Calculated properties

Formula	System	Functional	Remark	Segregation energy from a substitutional site in bulk Ru (negative if bound) [eV]
Ta at the Σ7 (21-30)[0001] symmetric tilt grain boundary in hcp Ru	substituting on the most compressed Ru site, one solute atom per 0.61 nm²	r²SCAN	this method missed its lab check	-0.21